DFT results

TaK2SbO6 (Fm-3m, #225), F on the O site (F_O), on 1 of 24 sublattice sites / DFT (LDA) (remark: doubtful: it includes the strain energy of another functional's geometry) / substitution energy E_sub 0.06 eV
Al2Ga4As5N (Pm, #6), neutral Al vacancy (V_Al) (next to 1 N), 24-site supercell / DFT-r2SCAN (remark: doubtful: the result may have an error that comes from the set-up or the analysis) / mean radial displacement of the defect's first coordination shell (positive outward) 0.314 Å
Hg2SSe (P3m1, #156), (11-20) slab, film thickness 4.3 Å / DFT-PBE / ionization potential 5.49 eV
Zn3Be3S4Se2 (Cm, #8), (010) slab, film thickness 16.8 Å / DFT-PBEsol (remark: doubtful: it includes the strain energy of another functional's geometry) / surface energy per unit area 0.66 J m⁻²
Pb2Si3Ge5 (Cm, #8) / PET-OMat-S (machine-learned potential) / mean atomic volume 25.9 Å³ per atom
AlNaSi (P4/nmm, #129), Ge on the Si site (Ge_Si), on 1 of 8 sublattice sites / DFT-r2SCAN / DOS near EF (about ±0.4 eV) 0.107 states/eV per atom
Hf2TiSnO8 (Immm) / optB88-vdW / electron band mass 0.77 mₑ
CdHg3Te4 (Pmm2), Li substituting for Hg (site 1 of 4), 1 in 12 / DFT-r2SCAN / lattice parameter along the a axis 4.634 Å / b 18.61 Å / c lattice constant 6.490 Å / mean dopant–neighbour distance over the 4 closest atoms 2.740 Å / volumetric strain based on volume per atom -1.524 %